- Al$_2$HfLi (Fm$\bar{3}$m, #225), (311) surface plane: GGA-PBEsol (remark: perhaps lowered by a distortion) surface energy 1.31 J/m²
- CsBaCaH3S (I4mm), (110) surface: r²SCAN surface energy 0.36 J/m²
- CdMgAgTlSe$_4$ (Pc, #7), (100) surface plane: r²SCAN surface energy 0.33 J/m²
- Ca$_3$NaSiS$_3$ (Pban, #50), (011) surface plane: r²SCAN surface energy 0.55 J/m²
- AlGaN$_2$ (Pna2$_1$, #33), (010) surface plane: r²SCAN surface energy 2.24 J/m²
- Ta4RePt2 (P4/nmm), (001) surface: r²SCAN surface energy 2.12 J/m²
- GaRuThH$_2$ (P6$_3$/mmc, #194), (0001) surface plane: r²SCAN surface energy 1.35 J/m²
- Mo$_5$TaN$_9$ (Cm, #8), (13$\bar{3}$) surface plane: r²SCAN surface energy 2.23 J/m²
- NaFeO2 (Pmmn), (100) surface: r²SCAN+U+rVV10 surface energy 0.69 J/m²
- ZrMgAc$_2$Te$_6$ (P2$_1$/c, #14), (100) surface plane: r²SCAN+rVV10 surface energy 0.60 J/m²
- Pr2PdSn6 (Cmmm), (061) surface: r²SCAN surface energy 0.86 J/m²
- NbKTe$_2$ (P$\bar{6}$m2, #187), (10$\bar{1}$1) surface plane: r²SCAN+rVV10 (remark: may be polar) surface energy 0.48 J/m²
- Rh2FeIn (Fm-3m), (331) surface: r²SCAN surface energy 1.78 J/m²
- LiNaO (P6$_3$/mmc, #194), (10$\bar{1}$1) surface plane: r²SCAN surface energy 0.68 J/m²
- GaAl4N5 (P21), (102) surface: r²SCAN+rVV10 surface energy 2.50 J/m²
- lithium niobate-type magnesium titanate, (11$\bar{2}$6) surface plane: r²SCAN (remark: may be polar) surface energy 1.71 J/m²